## HfB2 (P6/mmm), Li migration by the interstitial mechanism
RPBE on r2SCAN geometries results
remark: not checked against measurements; may not be converged with the cell's size
solution energy at the highest saddle point, relative to bulk Li: 7.42 eV

## zircon-type ZrSiO4, La–Y complex (LaZr–YZr), charge 0, spin 1, about C1 symmetry, nucleus: La with 8 O at 2.30 to 2.48 Å, part of the defect, 4.85 Å from the atom with the most spin
PBEsol on HSE06 geometries results
remark: the defect's images may have set the spin's place; the isotropic part lacks core polarization
isotropic HFCC for lanthanum-139: 6.56 MHz
anisotropic ¹³⁹La hyperfine coupling constant b (A∥ = a + 2b): 17.1 MHz

## monoclinic hafnium dioxide, S–Ti complex (SO–TiHf), charge -2, spin 1, on the O site with 3 Hf at a mean 2.08 Å, about C1 symmetry, nucleus: Hf with 6 O at 2.02 to 2.29 Å and 1 S at 2.51 Å, 3.46 Å from the atom with the most spin
DD-PBE0 on HSE06 geometries results
remark: hardly checked against measurements for such a metal; the isotropic part lacks core polarization
Hf-177 isotropic HFCC: 9.66 MHz
¹⁷⁷Hf anisotropic hyperfine parameter b (A∥ = a + 2b): 0.26 MHz

## ruthenium aluminide (Pm-3m), pair of carbon and nitrogen interstitials, CsCl type structure, 108-site supercell, 3.61 Å apart, sharing 1 host neighbour, C beside 2 Al and 4 Ru, N beside 2 Al and 4 Ru
r2SCAN meta-GGA results
remark: not checked against measurements
binding energy (positive for attraction): -0.061 eV

## an N vacancy with added Cl near the interface of Si3N4 on Si(001), 0.1 Å into the Si from interface 1
HISS results
remark: one site in one model; not checked against measurements
binding energy of Cl relative to a free Cl atom (positive if bound), charge state +1 before and after binding: 3.52 eV
binding energy of Cl relative to a free Cl atom (positive if bound), charge state -1 before and after binding: 2.58 eV
Cl binding energy with respect to the isolated atom, Fermi energy at the valence-band edge of Si (positive if binding is favourable): 3.96 eV

## otherwise adsorbate-free GaP(110), reaction AsH2C(CH3)3(g) + CH3* → AsHC(CH3)3* + CH4(g) (exchange with a surface group; the molecule's H atom bonds to the surface group's C atom, and the rest of the molecule stays on the surface) at a surface Ga atom, H* on a neighboring P, 1.25 nm² periodic cell
transition-state theory on rev-vdW-DF2//r2SCAN+rVV10 results
remark: not checked against measurements
lg(k/s⁻¹) for passage over the barrier from the adsorbed state at 400 °C: 1.0
lg(k/s⁻¹) for passage over the barrier from the adsorbed state at 550 °C: 3.1
lg(k/s⁻¹) for passage over the barrier from the adsorbed state at 700 °C: 4.5

## reaction Ru(tmm)(CO)3(g) + 4 O3(g) → Ru(s) + 5 CO2(g) + 2 CO(g) + 3 H2O(g), tmm: trimethylenemethane
RPBE//rev-vdW-DF2 results
remark: this method missed its lab check, putting depositions too far uphill
electronic reaction energy ΔEr: -29.52 eV
free energy change of the reaction at 200 °C, 1 bar of each gas: -32.70 eV
free energy change of the reaction at 300 °C, 1 bar of each gas: -33.39 eV
free energy change of the reaction at 400 °C, 1 bar of each gas: -34.06 eV

## purple gold (Fm-3m), Al vacancy (Vac_Al) diffusion, self-diffusion
r2SCAN meta-GGA results
remark: not checked against measurements; activation energies built on it missed their lab check
migration barrier in all three dimensions: 1.09 eV

## iridium monosilicide (Pnma), Cl diffusing interstitially
PBEsol on rescaled r2SCAN geometries results
remark: not checked against measurements; the small cell strains the interstitial, raising its energy; the small cell strains the saddle, raising its energy
migration barrier for 3D diffusion without ZPE correction: 1.35 eV
activation energy for three-dimensional migration including r2SCAN zero-point energy: 1.34 eV

## reaction Al(CH3CH(CH2)CH3)2Cl* → Al(CH3CH(CH2)CH3)Cl* + CH3CH(CH2)CH3* on Al/Cu-terminated θ-CuAl2(101)
harmonic transition-state theory on RPBE//rev-vdW-DF2 results
log₁₀ of the forward rate constant kf (s⁻¹) at 200 °C: 6.6
log₁₀ of the forward rate constant kf (s⁻¹) at 300 °C: 7.6
log₁₀ of the forward rate constant kf (s⁻¹) at 400 °C: 8.3
log10 of the reverse rate constant in s⁻¹ at 300 °C, per site at unit coverages: 5.7
common logarithm of the reaction probability per molecule striking the surface from the gas at 300 °C: -9.1

## non-crystalline In-Ga oxide of metal composition In:Ga = 1:5, Ga atom (bonded to 4 O at 1.78 to 1.91 Å), quenched structure 3, no defects
LAK on r2SCAN geometries results
remark: such values missed their lab check; a learned potential made the glass
C_Q(⁷¹Ga): 20.9 MHz

## formation of Hhfac* and OH* from hfac* and H2O* on Rh(100), Hhfac: hexafluoroacetylacetone (enol), hfac: hexafluoroacetylacetonate
harmonic transition-state theory on RPBE//rev-vdW-DF2 results
log10 of the reverse rate constant in s⁻¹ at 300 °C, per site at unit coverages: 10.2

## Ni(iPr-dad)2 adsorbed on Ni/Si-terminated NiSi(111) precovered with 3.9 Cl per nm², 1.54 nm² cell, iPr-dad: 1,4-diisopropyl-1,4-diazabutadiene
rev-vdW-DF2 results
remark: includes a transfer of charge that depends on the cell, and is probably overstated; the search may have missed a lower arrangement of the layer
longest intra-adsorbate C-C bond length: 1.53 Å
longest intra-adsorbate Ni-N bond length: 1.91 Å
longest intra-adsorbate C-N bond length: 1.48 Å

## Al2O3 layer on the (001) surface of silicon, added P atom (bonded to 3 Si at 2.27 to 2.31 Å; 0.7 Å into the Si from the interface) at a Si dangling bond (backed by three Si) with P in place of the Si (charge 0; 0.7 Å into the Si from the interface) in a stack
HSE06 ΔSCF results
remark: atoms' shifts narrowly missed their lab check; one small model of the interface
P 2p3/2 peak position in binding energy (zero at the Si VBM, one-point experimental calibration): 128.42 eV

## reaction SiH2Cl2* → SiH2Cl* + Cl* on Si-terminated PtSi(011) (axes b < a < c) precovered with 6.3 Cl per nm², 1.58 nm² surface supercell
harmonic transition-state theory on r2SCAN+rVV10//rev-vdW-DF2 results
remark: the same calculation in rev-vdW-DF2 missed its lab check on clean surfaces' barriers; the barrier may be too high, as the path starts above the reactants' lowest state; the surface itself rearranges; the layer rearranges into a higher form than its reference, and a lower one may exist
base-10 logarithm of the reaction probability per incident gas molecule at 300 °C, if not blocked by the layer: -22.5

## sapphire (aluminium oxide), Hf–vacancy complex (HfAl–VO), charge +1, atom: O with 3 Al at 1.86 to 1.99 Å and 1 Hf at 1.99 Å, 2.0 Å from the defect
r2SCAN ΔSCF results
remark: such values missed their lab check
O 1s binding energy shift with respect to the pristine bulk: 0.61 eV
O 1s initial-state CLS vs. defect-free bulk: 0.86 eV
screening contribution to the O 1s binding-energy shift with respect to the pristine crystal: -0.25 eV

## the reaction Ni(CH3N(CH2)CH2CH2N(CH3)CH3)* → Ni* + CH3N(CH2)CH2CH2N(CH3)CH3* on Al-terminated Ni2Al3(10-11)
harmonic transition-state theory on r2SCAN+rVV10//rev-vdW-DF2 results
remark: the same calculation in rev-vdW-DF2 missed its lab check on barriers; the surface itself rearranges; a lower minimum than the products' lies just after the saddle
log10 of the reverse rate constant in s⁻¹ at 300 °C, per site at unit coverages: 3.8

## non-crystalline Ga-Zn oxide of metal composition Ga:Zn = 5:1, O atom (bonded to 2 Ga and 1 Zn at 1.82 to 1.97 Å) (the lower in coupling of 2 such), quenched structure 4, no defects
r2SCAN with semicore states results
remark: such values missed their lab check; a learned potential made the glass
¹⁷O quadrupolar coupling constant C_Q: 5.22 MHz

## atomic P on the Mo/Si-terminated tetragonal MoSi2(110) surface, 1.9 P/nm², most stable site
BEEF-vdW on rescaled rev-vdW-DF2 geometries results
remark: the same calculation in rev-vdW-DF2 missed its lab check on pure metals
E_ads(P) vs. PH3(g) − 3/2 H2(g) (exothermic if < 0): -1.71 eV

## gaseous P(NH2)(NHtBu)2, name: aminobis(tert-butylamino)phosphine
G0W0@ωB97X-D3(BJ)//ωB97X-D3(BJ) results
ionisation energy of occupied level 7, counted from the highest, degenerate levels grouped: 12.5 eV
ionisation energy of occupied level 8, counted from the highest, degenerate levels grouped: 12.9 eV
ionisation energy of occupied level 9, counted from the highest, degenerate levels grouped: 13.0 eV
ionisation energy of occupied level 10, counted from the highest, degenerate levels grouped: 13.4 eV
ionisation energy of occupied level 11, counted from the highest, degenerate levels grouped: 13.8 eV
ionisation energy of occupied level 12, counted from the highest, degenerate levels grouped: 14.5 eV

## amorphous phase of In-Ga-Zn-O with 3:2:1 cation stoichiometry, O atom (neighbours Ga at 1.82 Å (which has 4 O), In at 2.11 Å (6 O), In at 2.22 Å (6 O)), quenched structure 7, no defects
r2SCAN ΔSCF results
remark: not checked against measurements; a learned potential made the glass
O 1s BE shift vs. mean O BE of the defect-free film: 0.12 eV

## polar orthorhombic (Pca21) ZrO2 with V on 3.12% of the cation sites and N on 1.56% of the anion sites, zero stress, single Zr31VO63N SQS, single domain, axis 1 ∥ long axis, axis 3 ∥ P (fluorite reference)
r2SCAN+rVV10 results
clamped-ion elastic modulus C33: 424 GPa

## P_Si at the Σ9 (221)[1-10] STGB in fluorite-type CoSi2, boundary loaded with 0.79 solute atoms per nm²
PBEsol + Landauer transport results
remark: the same calculation in r2SCAN missed its lab check on pure metals' clean boundaries; may not be converged
added area-specific resistance vs. the undoped boundary: -0.090 fΩ m²
ASR (area-specific resistance): 1.80 fΩ m²
mean reflection coefficient for electrons: 59.7 %
areal Landauer conductance: 0.3307 ×10¹⁵ S/m²

## amorphous HfOF2, reaction Hf* + 4 F* + 3 H2(g) → Hf vacancy + HfH3F(g) + 3 HF(g) at a top Hf atom (originally bonded to 6 F), 1.39 nm² cell
HSE06-D3(BJ)//r2SCAN+rVV10 results
remark: r2SCAN+rVV10 missed its lab check on which materials etch; one site of one small amorphous model
energy of the overall reaction per atom removed: 8.94 eV

## vapor-phase SiCl2 insertion into a bond of IrH(CO)4 producing Ir(SiHCl2)(CO)4
CCSD(T)//ωB97X-D3(BJ) results
remark: the same calculation in ωB97M-V missed its lab check on transition metals' reaction enthalpies
ΔH_rxn at 298 K: -190.2 kJ/mol

## lone tin adatom on otherwise adsorbate-free β-Si3N4(0001)
r2SCAN+rVV10 results
remark: this method missed its lab check on metal adatoms; the surface is metastable, as it has a lower form
adsorption energy relative to the free atom (negative = bound): -4.007 eV

## Re (P63/mmc), free-standing 0.56 nm diameter [10-10] nanowire, 8 atoms per repeat, 300 K, current along the wire
PBEsol on rescaled r2SCAN geometries results
remark: not checked against measurements
ballistic conductance: 3.99 G₀
ballistic conductance per unit cross-sectional area: 1.27 ×10¹⁵ S/m²
specific ballistic conductance (G/A) divided by its bulk value: 1.09
electrical conductivity normalized to the bulk value for the same constant relaxation time: 0.666

## gas-phase formation of TiH4 and SiH3Br from TiH3Br and SiH4 via ligand exchange
ωB97X-D3(BJ) results
Ti–H internuclear separation for the new bond in the first-listed product: 1.69 Å
MBO of the newly formed Ti–H bond in product 1: 0.97
Hirshfeld atomic charge of titanium in product 1: 0.57 e
d(Si–Br) of the new bond in the second product: 2.21 Å
MBO(Si–Br) for the new bond in the second product: 1.13
charge on the silicon centre in the second product by Hirshfeld partitioning: 0.31 e

## one additional C atom incorporated in an amorphous Ti35Al15N50 matrix, averaged over structural models, ZPE neglected
r2SCAN meta-GGA results
remark: not checked against measurements; the glass itself settled at a saddle, which makes this unsure; a most stable site has a host atom moved to another place, and a lower one may have been missed; a site's energy may be too low, if the glass itself settled; an unconverged hop may be higher; the glass itself settled at a site, which makes this unsure; for H in metallic glasses such barriers are mostly above the measured ones; a learned potential made the glass
activation energy for diffusion: 3.51 eV

## iridium dioxide (P42/mnm), vacancy-mediated migration of Au, at an Ir lattice site with a paired Ir vacancy, rich limits bounded by the pure elements or by spontaneously forming vacancies, no competing compounds included
optB86b-vdW on r2SCAN geometries results
remark: the same calculation in r2SCAN missed its lab check; a structure wasn't relaxed in its final electronic state; diffusion in real samples may be far faster
Ea for diffusion, equilibrium cv, Ir-rich: 7.24 eV
Ea for diffusion, equilibrium cv, O-rich: 4.40 eV

## H at an interstitial site in amorphous In-Mg oxide (In:Mg = 5:1 at. ratio), mean across sites, EF at CBM, reservoir ½H2
HISS results
remark: a learned potential made the glass; not checked against measurements
E_form, charge state +1: -0.79 eV
E_f (q = -1, hydride only at q = -1): 1.16 eV

## gallium(III) arsenide (F-43m), Al_Ga at the As core of the 30° Shockley partial dislocation, Burgers vector 1/6⟨112⟩, line along ⟨110⟩, glide plane (111), core structure: glide set, with its core atoms paired along the line, one defect per 16.0 Å of line
dielectric-dependent r2SCAN hybrid on r2SCAN geometries results
remark: the same calculation in r2SCAN missed its lab check in Si; only the best place tried, as it's hardly bound or is repelled
binding energy to the dislocation in charge state 0 (positive = attractive): 0.02 eV